rock-salt CsF, at 2 GPa by PBE -> calculated direct gap Eg,dir 5.759 eV